We ran r²SCAN on N on O's site in amorphous In-Ga-Zn oxide (In:Ga:Zn = 2:1:3) (mean over sites) (remark: a learned potential made the glass; not checked against measurements, and a related check on crystals missed; a single hole may be bound too weakly) and found that its effective correlation energy U is 0.25 eV. We ran LAK on r²SCAN geometries on an In atom (bonded to 5 O at 2.02 to 2.27 Å) in a-InGaZnO (In:Ga:Zn = 3:1:2) (quenched structure 6, no defects) (remark: such values missed their lab check, which had only other elements; a learned potential made the glass) and found that its ¹¹⁵In quadrupolar coupling constant C_Q is -326 MHz. When a Ga atom (bonded to 4 O; 3.76 Å from the defect) at interstitial H (charge -1; as a hydroxyl; nearest metals Ga at 2.4 Å, Ga at 2.7 Å, Ga at 2.8 Å, Ga at 2.9 Å and Ga at 3.1 Å) in Ga₂O₃ in the amorphous state is calculated with HSE06 on r²SCAN geometries (remark: such values missed their lab check; a learned potential made the glass; metals trap two of the electrons, and in HSE06 such forms are almost never as stable as charge +1), the C_Q(⁷¹Ga) is -15.2 MHz. We ran r²SCAN+rVV10 on the etch step *W + *OH + HF(g) → *W-F + H2O(g) (HF turning OH into H2O; once the site has reacted with 1 HF) on W(110), with half a layer of O in threefold hollows (2×1) (1.13 nm² supercell) (remark: not checked against measurements) and found that its activation energy from the adsorbed state is 0.33 eV, its apparent activation barrier relative to the separated reactants is -0.28 eV and its reverse activation barrier relative to the adsorbed products is 0.48 eV. When antipolar orthorhombic Pbca ZrO₂ with an yttrium cation fraction of 6.25% and a compensating oxygen-vacancy concentration of 1.56% of O sites (lattice-matched to the polar phase's (111) plane under +3% biaxial strain, own minimum-energy orientation, cation disorder from a single Zr₃₀Y₂O₆₃ SQS) is calculated with GGA-PBEsol (remark: not checked against measurements), the energy relative to the monoclinic film is 44.3 meV per formula unit. When the gas-phase reaction Ru(CH2CHCH2)2(cod) → Ru(CH2CHCH2)(cod) + CH2CHCH2 (cod: 1,5-cyclooctadiene) is calculated with PBE0-D3(BJ) (remark: not checked against measurements), the reaction enthalpy ΔrH at T = 298 K is 229.1 kJ/mol and the reaction entropy at 298 K and 1 bar is 231 J/(mol K). We ran r²SCAN on hexagonal Sn₄Zn₂Li₃ (space group P6₃/mmc) (r2SCAN-optimized geometry) and found that its ballistic conductance per unit area across the (0001) plane is 0.174 ×10¹⁵ S/m², its ballistic conductance per unit area across the (10-10) plane is 0.261 ×10¹⁵ S/m², its ballistic conductance per unit area across the (11-20) plane is 0.257 ×10¹⁵ S/m² and its ballistic conductance per unit area across the (10-11) plane is 0.259 ×10¹⁵ S/m². When cluster of 3 Mg atoms on Cu(111) (adsorbed without reacting with the surface) is calculated with RPBE (remark: the same calculation in r2SCAN+rVV10 missed its lab check; the program warned about an electronic state), the energy of the heaped or upright form less the flat-lying form is 2.05 eV. We ran LAK on r²SCAN geometries on an O atom (bonded to 3 In; 2.81 Å from the defect) at interstitial H (charge -1; as H on metal; nearest metals In at 1.8 Å, In at 1.9 Å, In at 3.2 Å, In at 3.3 Å and In at 3.4 Å) in amorphous In2O3 (remark: such values missed their lab check; a learned potential made the glass; usually not the lowest form at this charge; includes a lasting rearrangement of the glass) and found that its oxygen-17 quadrupolar coupling C_Q is 4.05 MHz. When an O atom (neighbours Ga at 1.98 Å (which has 3 O), In at 2.17 Å (5 O), Zn at 2.17 Å (3 O), In at 2.21 Å (6 O); 2.8 Å from the defect) at an O vacancy holding one H (charge 0; as H on metal; the missing O was bonded to 3 In and 1 Zn; nearest metals Ga at 1.7 Å, In at 1.8 Å, In at 2.3 Å, Zn at 2.9 Å and In at 3.6 Å) in a-InGaZnO (In:Ga:Zn = 2:1:1) is calculated with r²SCAN (remark: not checked against measurements; a learned potential made the glass; this form is never the stable one in HSE06), the ¹⁷O a_iso is -76.0 MHz, the principal ¹⁷O HFCC (smallest in magnitude) is -65.0 MHz, the principal ¹⁷O hyperfine coupling constant of intermediate magnitude is -65.0 MHz and the oxygen-17 principal hyperfine parameter A of largest magnitude is -99.0 MHz. We ran scalar-relativistic ωB97M-V on a single gas-phase pair of neutral Si and Ru atoms (lowest-energy state found, with respect to the isolated atoms) (remark: not checked against measurements) and found that its energy relative to the separated atoms at R = 0.2 Å is 11116.0 eV, its energy relative to the separated atoms at R = 0.25 Å is 6808.1 eV, its energy relative to the separated atoms at R = 0.3 Å is 4464.3 eV, its energy relative to the separated atoms at R = 0.35 Å is 3103.4 eV, its energy relative to the separated atoms at R = 0.4 Å is 2220.3 eV and its energy relative to the separated atoms at R = 0.45 Å is 1588.8 eV. When the aqueous conversion of [SnCl2(OH)]⁻ (trigonal pyramidal, singlet) to [SnCl2(OH)(H2O)]⁻ (seesaw, singlet) (balanced by liquid water) is calculated with ωB97M-V/SMD//B3LYP-D4 with 12 explicit outer waters and a learned potential's vibrations (remark: not checked against measurements; unsure by about 10 kJ/mol), the standard free energy change ΔG° at 25 °C is 16.0 kJ/mol. When the gas-phase reaction Ru(Me-amd)2(CO)2 + H2 → RuH(Me-amd)(CO)2 + HMe-amd (Me-amd: N,N'-dimethylacetamidinato) is calculated with ωB97M(2)//PBE0-D3(BJ) (remark: not checked against measurements), the reaction enthalpy ΔHr at T = 298 K is 68.3 kJ/mol. When a stack of α-In2Se3-type Ga2Se3 (fourfold side down), α-In2Se3-type Ga2Se3 (fourfold side up) and α-In2Se3-type Ga2Se3 (fourfold side down) (bottom to top) in AbBcA BcAaB AbBcA stacking (stacking order: bottom → top, anions: uppercase) is calculated with rev-vdW-DF2 (remark: not checked against measurements), the in-plane lattice parameter a constrained to the monolayer value is 3.808 Å, the binding energy per pair of adjacent layers is 16.88 meV/Å², the potential step (top vacuum minus bottom vacuum) is -1103.4 mV and the 2D electric polarization along the upward surface normal is -9.770 pC/m. When the model's only O atom bonded to three Ga and one In in the amorphous InGaZnO4 in a stack of amorphous SiO₂ on an amorphous InGaZnO₄ substrate is calculated with PBEsol on HSE06 geometries (remark: atoms' shifts narrowly missed their lab check; one small model of the interface), the initial-state ΔEB(O 1s) relative to the mean EB inside amorphous InGaZnO₄ is 0.44 eV. We ran optB88-vdW//rev-vdW-DF2 on SiBr* + * → Br* + Si* on Si-terminated tetragonal WSi₂(112), with * a surface site (remark: not checked against measurements) and found that its reaction energy with each species adsorbed separately is -0.50 eV. When a shorted capacitor of polar (Pca21) HfO2 (111) between Ru(0001) electrodes (6 cation planes thick, hcp Ru strained to fit the film, abrupt single-domain model, polarization counted from cubic fluorite, polarized from bottom to top, with one O vacancy in the outermost layer at the top interface, one per 45 Å², neutral cell, planes counted from the interface that the polarization points away from) is calculated with r²SCAN+rVV10 (remark: not checked against measurements), the average cation Bader charge in cation layer 1 is 2.57 e, the average cation Bader charge in cation layer 2 is 2.66 e, the average cation Bader charge in cation layer 3 is 2.66 e, the average cation Bader charge in cation layer 4 is 2.66 e, the average cation Bader charge in cation layer 5 is 2.66 e and the average cation Bader charge in cation layer 6 is 2.40 e. When the gas-phase dissociative electron attachment e⁻ + GeCl3(dmae) → GeCl3⁻ + dmae (dmae: 2-dimethylaminoethoxo) is calculated with r²SCAN-D4//ωB97X-D3(BJ) (remark: not checked against measurements), the minimum energy thermochemically required for the reaction at 0 K is -0.39 eV. We ran a collision-limit estimate on CCSD(T)//PBE0-D3(BJ) on the gas-phase reaction ScCp2Cl → ScCp2 + Cl (remark: not checked against measurements) and found that its upper-limit estimate of log10(k∞ / s⁻¹) at T = 200 °C is -37.3, its upper-limit estimate of log10(k∞ / s⁻¹) at T = 300 °C is -27.9 and its upper-limit estimate of log10(k∞ / s⁻¹) at T = 400 °C is -21.2. We ran ωB97M-V/SMD//B3LYP-D4 with 12 explicit outer waters and a learned potential's vibrations on the aqueous conversion of [In(C2H4NO2)(H2O)4]²⁺ (octahedral, singlet, ligand bound by 1 O on N and 1 carbonyl O, protonated at amide N) to [In(C2H4NO2)(H2O)5]²⁺ (pentagonal bipyramidal, singlet, ligand bound by 1 O on N and 1 carbonyl O, protonated at amide N) (balanced by liquid water; ligand, in any protonation state: acetohydroxamate) (remark: not checked against measurements; unsure by about 10 kJ/mol) and found that its standard free energy change ΔG° at 25 °C is 17.0 kJ/mol. When the reaction O-H* + Si(OH)(OtBu)3 → O-Si(OtBu)3* + H2O (Si(OH)(OtBu)3 = tris(tert-butoxy)(hydroxy)silane) on amorphous SiO2 with 4.1 OH per nm² (1.45 nm² cell) is calculated with r²SCAN+rVV10 (remark: one patch of a glass that a learned potential made; the slab has a lower form), the length of the new Si-O bond in the product is 1.63 Å. We ran LAK on BaMg4Ge3 (space group P4/mmm) (r2SCAN structure) (remark: its Fermi surface is small, so slight doping could change this greatly) and found that its ballistic conductance per unit area across the (001) plane is 0.0151 ×10¹⁵ S/m², its ballistic conductance per unit area across the (100) plane is 0.0192 ×10¹⁵ S/m², its ballistic conductance per unit area across the (110) plane is 0.0210 ×10¹⁵ S/m², its ballistic conductance per unit area across the (101) plane is 0.0193 ×10¹⁵ S/m² and its ballistic conductance per unit area across the (111) plane is 0.0205 ×10¹⁵ S/m². When polar orthorhombic ZrO₂ (space group 29) with cation-site Tm at 12.5% and compensating O vacancies on 3.12% of the O sublattice (no applied stress, one SQS realization with cell contents Zr₂₈Tm₄O₆₂) is calculated with r²SCAN+rVV10, the density (ρ) is 6.371 g/cm³ and the ω_eff of the polar phonons is 261 1/cm. We ran scalar-relativistic Hartree-Fock on a single gas-phase pair of neutral Ca and Ir atoms (lowest-energy state found, with respect to the isolated atoms) (remark: not checked against measurements) and found that its energy relative to the separated atoms at R = 0.3 Å is 8772.6 eV, its energy relative to the separated atoms at R = 0.35 Å is 5882.5 eV, its energy relative to the separated atoms at R = 0.4 Å is 4049.3 eV, its energy relative to the separated atoms at R = 0.45 Å is 2849.3 eV, its energy relative to the separated atoms at R = 0.5 Å is 2055.7 eV and its energy relative to the separated atoms at R = 0.6 Å is 1143.5 eV. We ran HSE06 on r²SCAN+rVV10 geometries on tetragonal P42/nmc ZrO₂ with Zn substituting 3.12% of the cation sites and charge-compensating vacancies on 1.56% of the O sites (lattice-matched to the polar phase's (111) plane under -2% biaxial strain, own minimum-energy orientation, cation disorder from a single Zr₃₁ZnO₆₃ SQS) (remark: not checked against measurements) and found that its calculated VBM–CBM gap (counting any defect levels) is 5.59 eV. We ran r²SCAN on an unsupported 1.24-nm-thick nanosheet with (111) faces, made of cubic NiSi₂ (space group Fm-3m) (12 atomic layers thick, terminated on each side by Si 0.78 Å above the next Ni plane before relaxation, ordered top-side Cl adsorption at 8×10¹⁴ atoms/cm², [10-1] transport at 300 K) (remark: not checked against measurements) and found that its G_ball/W is 6.96 G₀/nm, its ballistic conductance per unit cross-sectional area is 0.434 ×10¹⁵ S/m², its Sharvin conductance per unit area relative to the bulk value is 0.787, its ratio of electrical conductivity to that of the bulk for a common constant relaxation time is 0.768 and its G_bal/G_bal,clean along the same crystal direction is 0.904. We ran transition-state theory on r²SCAN+rVV10 (no better than guessing on published processes) on the initial uptake of MoOCl4 with no inhibitor on bare Mo(110) versus amorphous Al2O3 with 7.2 F per nm² (under 10 Pa of precursor) (remark: this method missed its lab check on sticking probabilities; first steps on ideal surfaces, not a film's selectivity; one patch of a glass that a learned potential made; the limits are for a further step that takes 1 s or no time; the slab has a lower form; this approach missed its lab check on selectivity; uptake on Mo(110) may be too high) and found that its lower limit of log10 of the uptake rate on Mo(110) over that on fluorinated Al2O3 (250 °C) is 0.1, its lower limit of log10 of the uptake rate on Mo(110) over that on fluorinated Al2O3 (400 °C) is 0.6, its lower limit of log10 of the uptake rate on Mo(110) over that on fluorinated Al2O3 (550 °C) is 1.4, its upper limit of log10 of the uptake rate on Mo(110) over that on fluorinated Al2O3 (250 °C) is 7.6, its upper limit of log10 of the uptake rate on Mo(110) over that on fluorinated Al2O3 (400 °C) is 10.1 and its upper limit of log10 of the uptake rate on Mo(110) over that on fluorinated Al2O3 (550 °C) is 11.6. We ran r²SCAN+rVV10//rev-vdW-DF2 on the reaction Al(CH3)2F* → Al(CH3)F* + CH3* on Al/Rh-terminated RhAl(110) (remark: this method puts whole depositions too far uphill) and found that its reaction energy with each species adsorbed separately is -0.15 eV. When an O vacancy with 2 N in place of 2 O beside it (charge +3; spin moment 1 μB; 1.3 Å into the amorphous Al2O3 from the interface; nearest its centre are Al at 1.2 Å, N at 1.6 Å and N at 1.9 Å) in a stack of amorphous Al2O3 on amorphous InGaZn4O7 is calculated with PBEsol on HSE06 geometries (remark: atoms' shifts narrowly missed their lab check; one small model of the interface; includes a wider rearrangement of the stack; atoms move off their sites), the O 1s ΔBE due to the defect (initial state, single atom, r = 4.4 Å from the defect centre) is 0.72 eV. When the transformation of Sn(OH)₃(OIn(OH)₂(H₂O)) into In(OH)₃(H₂O) and Sn(OH)₄ by reaction with H₂O under aqueous conditions (1 mol dm⁻³ in pure water, undissociated forms, no explicit solvent) is calculated with ωB97M-V/SMD//B3LYP-D4 (remark: checked against only a few measurements), the Gibbs free energy of reaction at 25 °C is -1.9 kJ/mol and the Eel(products) − Eel(reactants) is 34.0 kJ/mol. When CCHCHCO* dissociation into CHCHC* and CO* on Ru(0001) is calculated with RPBE//rev-vdW-DF2 (remark: the saddle is mainly another motion than the bond's breaking), the intrinsic activation energy of the surface step, from the adsorbed reactant is 0.60 eV. When S on Si's site next to interstitial Cl in diamond cubic Si (space group Fd-3m) (charge +1, Cs symmetry, local vibrational mode: the only one, mainly a stretch of Si-Cl) is calculated with HSE06 at r²SCAN's lattice, the harmonic wavenumber for a supercell of 64 lattice sites with single-k-point sampling is 565 1/cm.